Computed values

When Si on Al's site next to a vacancy of As in zinc-blende AlAs in F-43m (charge 0, atom: As with 3 Al at 2.45 to 2.47 Å and 1 Si at 2.46 Å, 2.5 Å from the defect) is calculated with HSE06 ΔSCF on r2SCAN geometries (remark: such values missed their lab check; one k-point can split like atoms by about 0.3 eV), the core-level As 3d binding-energy shift (relative to the perfect crystal) is 0.00 eV.